Calculated properties

CuBe₃S₄ (#115) by r2SCANh -> total magnetic moment per atom 0.04 μB/atom
TbIrSi₃ (#107) by PBE (remark: 4f moments left out) -> total magnetic moment per atom 0.00 μB/atom